DFT results

CAM-B3LYP predicts that Ba2Ge2As3P (No. 5) (remark: doubtful: it includes the strain energy of another functional's geometry) has an energy relative to the composition-weighted average of BaGeP2 and BaGeAs2 in their I-42d forms of 1.254 meV per atom.